compound & symmetry & system & method & remark & result \\
\hline
initially clean NiSi(010) (Pnma setting, b the shortest axis) after adsorption of 21.3 H/nm² & - & removal of one surface atom as SiH4(g), periodic surface cell, 1.13 nm² in area & RPBE//r2SCAN+rVV10 & not checked against measurements; a rebuilt layer, which a real surface needn't reach; an upper bound; the starting surface has a lower form & energy of removal at the most favourable site found, using surface ligands where any are needed 0.40 eV \\
bare RuAl(110) & - & C atom (bonded to 3 H and In, and to Ru of the surface; one of 2 alike) of intact adsorbed InMe3, coverage 1.00 per nm² & PBEsol ΔSCF on r2SCAN+rVV10 geometries & its lab check passed, but had no case like this; at best metastable, as a reacted form is lower & C 1s core-level binding energy relative to E$_{F}$ (calibrated against one experimental peak) 283.47 eV \\
Al$_{9}$Ni$_{2}$Sr & P6/mmm, hexagonal & r2SCAN-relaxed structure & HSE06 + Boltzmann transport with a constant relaxation time & the same calculation in r2SCAN missed its lab check on Hall coefficients for a constant mean free path; the mean Hall coefficient's sign depends on the scattering that is assumed & ordinary R$_{H}$ (B ∥ a, B → 0, 295 K) 4.63 ×10⁻¹⁰ m³/C; ordinary Hall coefficient R$_{0}$ in the low-field limit (T = 295 K, H ∥ c, negative for electrons) -0.151 ×10⁻¹⁰ m³/C; orientationally averaged weak-field ordinary Hall coefficient at 295 K 3.04 ×10⁻¹⁰ m³/C \\
bare Ru(0001) & - & C atom (bonded to N and 2 C, and to Ru of the surface; C-N 1.38 Å, C-C 1.42 to 1.46 Å, C-surface Ru 2.19 Å) of intact adsorbed benzotriazole, coverage 0.99 per nm² & r2SCAN ΔSCF on r2SCAN+rVV10 geometries & its lab check passed, but had no case like this & C 1s core-level binding energy relative to E$_{F}$ (calibrated against one experimental peak) 285.36 eV \\
amorphous InGaZnO4 (cooled at 270 K/ps) & - & Ga atom (bonded to 5 O; 3.80 Å from the defect) at an O vacancy holding one H (charge +1; as H on metal; the missing O was bonded to 1 In and 2 Zn; nearest metals Zn at 1.8 Å, In at 2.2 Å, Zn at 2.3 Å, In at 2.8 Å and Ga at 3.1 Å) & r²SCAN & such values missed their lab check; a learned potential made the glass; includes a lasting rearrangement of the glass & ⁷¹Ga QCC (C_Q) 13.7 MHz; quadrupole asymmetry parameter η 0.74 \\
fluorinated anatase TiO$_{2}$(101) (10.3 F nm⁻²) & - & reaction Ti(acac)4* → Ti vacancy + Ti(acac)4(g) at a top Ti atom (originally bonded to 4 O and 2 F), periodic surface cell, 1.16 nm² in area & ωB97M-V//r2SCAN+rVV10 & not checked against measurements; crowded by its periodic images & E$_{des}$ of the etch product 3.65 eV \\
Ti(HCl)(NH$_{2}$)Cl adsorbed on TiN(100) exposing both N and Ti atoms & - & - & RPBE//rev-vdW-DF2 & the same calculation in rev-vdW-DF2 missed its lab check & reaction energy to form it from solid titanium and gaseous HCl, NH$_{3}$ and H$_{2}$ -1.86 eV \\
(111) surface of silicon with one H atop every top-layer Si atom & - & etch step (*Si)SiH2(OH) + HF(g) → *SiH + SiH2F(OH)(g) (HF breaking the last Si-Si back bond), periodic surface cell, 1.15 nm² in area & r2SCAN+rVV10 & - & interatomic Si-F distance in the activated complex (bond made by the reaction) 1.93 angstrom; interatomic Si-H distance in the activated complex (bond made by the reaction) 1.82 angstrom; interatomic F-H distance in the activated complex (bond cleaved by the reaction) 1.17 angstrom; Si-Si interatomic distance at the saddle point, a bond the reaction breaks 2.58 angstrom; lower bound on the imaginary frequency of the transition state 962 cm⁻¹ \\
hydroxylated (0001) surface of α-Al$_{2}$O$_{3}$ with a bridging OH density of 15.3 nm⁻² & - & reaction O-H* + Hf(NEt2)4 → O-Hf(NEt2)3* + HNEt2 (first ligand exchange), slab model with a 1.37 nm² lateral cell & RPBE//r2SCAN+rVV10 & not checked against measurements & adsorption energy before reaction (negative if bound) 0.69 eV; energy change from the separated reactants to the separated products, at the energetically preferred site found 0.24 eV; reaction energy to the adsorbed product state, referenced to the separated reactants, before desorption 2.78 eV \\
wurtzite Al$_{0.75}$Sc$_{0.25}$N containing 16.7 at.% gallium relative to total cations & - & (0001) film, +2% biaxial strain, one Al$_{28}$Sc$_{12}$Ga$_{8}$N$_{48}$ SQS & GGA-PBEsol & not checked against measurements & ε$_{11}$^S (static, ⊥ c) 10.26; static dielectric constant parallel to c at constant strain, ε$_{∥}$^S 14.27 \\
C14 Os$_{2}$Sc & - & (11$\bar{2}$0) single crystal, transport along [0001], fully diffuse surface scattering (p = 0) & r2SCAN + a Boltzmann size-effect model & not checked against measurements; its bulk resistivity comes from a calculation that missed its lab check; the mean free path is too short for Boltzmann transport to be reliable & 295 K resistivity of a square nanowire, 5 nm × 5 nm cross-section 42.3 uOhm cm; 295 K resistivity of a square nanowire, 10 nm × 10 nm cross-section 39.3 uOhm cm; 295 K resistivity of a square nanowire, 20 nm × 20 nm cross-section 37.9 uOhm cm \\
surface reaction TaBr$_{5}$(ads) + H(ads) → TaBr$_{4}$(ads) + HBr(ads) on N-terminated ε-TaN(10$\bar{1}$1) & - & - & harmonic transition-state theory on rev-vdW-DF2 & this method missed its lab check on barriers; only an estimate, as no saddle converged; a reactant or product has no intact minimum & common logarithm of the rate constant of the back reaction in s⁻¹ per site, at 300 °C and unit coverages -1.4 \\
polar orthorhombic (Pca21) HfO2 with Lu on 6.25% of the cation sites and Nb on 6.25% of the cation sites & - & stress-free, one quasi-random Hf28Lu2Nb2O64 cell, lowest unconstrained path found for polarization reversal in 32 formula units & r2SCAN+rVV10 & not checked against measurements & polarisation switching barrier 57.6 meV per formula unit \\
SiMe3Cl adsorbed on hydroxylated wurtzite ZnO(10-10), with 3.0 terminal OH, 3.0 bridging OH and 3.0 H2O per nm² & - & coverage 0.75 per nm², reacted: split into SiC3H10O (with OH from the surface, unbound) and Cl (on Zn), 1 Si-Cl bond opened & r2SCAN+rVV10 & not checked against measurements; other products may be lower & energy change on reactive adsorption of the gas-phase molecule (negative if exothermic) -1.40 eV \\
pyridine adsorbed on dried amorphous SiO2, with strained, exposed Si and 1.4 free OH per nm² & - & adsorbed without dissociation, 0.69/nm² & rev-vdW-DF2//r2SCAN+rVV10 & the same calculation in r2SCAN+rVV10 missed its lab check; one small patch, and a learned potential made the glass; the surface is metastable, as it has a lower form & adsorption energy (negative if bound) -1.75 eV \\
FeCl2(10-14) & - & reaction Fe(CO)* + 2 Cl* → Fe vacancy + FeCl2(CO)(g) at a top Fe atom (originally bonded to 5 Cl), 1.50 nm² cell & RPBE//r2SCAN+rVV10 & not checked against measurements; another spin state is close in energy; includes a rearrangement of the surface; its electronic state is in doubt; the vacancy's form may be peculiar to r2SCAN+rVV10 & E$_{des}$ of the etch product -0.30 eV \\
(301) symmetric tilt grain boundary with tilt axis [010] in C11b MoSi$_{2}$ & - & - & GGA-PBEsol & not checked against measurements & ideal work of separation 4.09 J/m² \\
O-vacancy defect near the interface of an amorphous HfO$_{2}$ film on amorphous InGaZnO$_{4}$ & - & d = 0.7 Å from interface 2 into a-HfO$_{2}$, first shell 2 Hf / 1 Zn & r²SCAN & one site in one model; shallow levels aren't counted; a lower structure may be missing & stable defect charge from VBM to CBM of amorphous InGaZnO$_{4}$ 2 e \\
β-Ga$_{2}$O$_{3}$ & C2/m, monoclinic & Fe replacing Ga next to a H interstitial defect ($\mathrm{Fe_{Ga}}$–$\mathrm{H_{i}}$), charge +1, spin 5/2, on the Ga site with 6 O at a mean 2.00 Å, about Cs symmetry, nucleus: Ga with 4 O at 1.83 to 1.85 Å, 3.31 Å from the atom with the most spin, mean of 2 alike & HSE & the isotropic part lacks core polarization & ⁶⁹Ga A-tensor eigenvalue of least magnitude 4.72 MHz; intermediate-magnitude principal value of the ⁶⁹Ga hyperfine tensor 5.25 MHz; largest-magnitude principal value of the ⁶⁹Ga hyperfine tensor 7.53 MHz \\
amorphous In$_{2}$O$_{3}$ (a-In$_{2}$O$_{3}$) & - & O atom (neighbours In at 2.10 Å (which has 5 O), In at 2.15 Å (6 O), In at 2.26 Å (6 O)), undefected host, quenched structure no. 2, broadening width 1 eV, energies corrected to reproduce the experimental peak in ZnO & r2SCAN with half a core hole & such values missed their lab check; a learned potential made the glass & oxygen K-edge photoabsorption onset (defined by σ reaching 0.25 Mb) 530.62 eV; E$_{centroid}$ (O K-edge XAS, 528–548 eV) 537.87 eV; O K-edge XAS peak position (1st of 3 peaks) 533.2 eV; O K-edge XAS peak position (peak 2 of 3) 537.6 eV; O K-edge XANES peak position (peak 3 of 3) 543.3 eV \\
charge-compensated Ga/Sc co-doped polar orthorhombic ZrO$_{2}$ (Pca2_1) with Ga on 6.25% and Sc on 6.25% of cation sites and vacancies on 3.12% of O sites & - & mechanically free, single Zr$_{28}$Ga$_{2}$Sc$_{2}$O$_{62}$ SQS, monodomain, long axis as 1, polarization as 3, sign of P taken from the fluorite reference & GGA-PBEsol & not checked against measurements; the polar phase is strongly distorted & stiffness coefficient C11 304 GPa; stiffness coefficient C22 340 GPa; stiffness coefficient C33 347 GPa; stiffness coefficient C23 118 GPa; stiffness coefficient C13 100 GPa; stiffness coefficient C12 122 GPa \\
amorphous indium gallium zinc oxide with an atomic ratio of In:Ga:Zn = 5:1:6 & - & Zn atom (bonded to 5 O; 3.89 Å from the defect) at an O vacancy holding one H (charge -1; as H on metal; the missing O was bonded to 4 In; nearest metals In at 1.7 Å, In at 2.2 Å, In at 2.3 Å, In at 2.6 Å and In at 3.7 Å) & HSE06 on r2SCAN geometries & such values missed their lab check; a learned potential made the glass; it may ionize in a larger cell; metals trap two of the electrons, and in HSE06 such forms are almost never as stable as charge +1 & ⁶⁷Zn NMR quadrupolar coupling parameter C_Q -8.4 MHz \\
GaN & - & Mn replacing Ga next to a Ga vacancy defect ($\mathrm{Mn_{Ga}}$–$\mathrm{Vac_{Ga}}$), spin magnetic moments of 4 and 5 μB in charge states +1 and 0, respectively & HSE & the spin is unsure; a lower electronic state was found; from an extrapolated curve; such barriers missed their lab check, and real ones can be far lower & classical barrier for electron capture at charge state +1 (configuration-coordinate diagram) 0.71 eV; classical hole capture barrier at charge 0 from the configuration coordinate diagram 0.05 eV \\
amorphous HfO2 & - & one N2 molecule, at one cell's bottleneck, in a ring of 5 Hf and 5 O atoms, centred 1.69 Å from the nearest atom of the undisturbed glass, closest contact N to O 2.11 Å & r2SCAN+rVV10 & a learned potential made the glass; bonds of the glass change; for the intact gas, which may also react with the glass; a lower path may be missing & hop length 2.1 angstrom; largest net host-atom displacement for the hop across the barrier 1.3 angstrom; single-hop migration barrier from the shallower site (coarser settings) 0.42 eV; saddle-point energy of that single hop relative to its lower-energy endpoint (lower-precision settings) 1.44 eV \\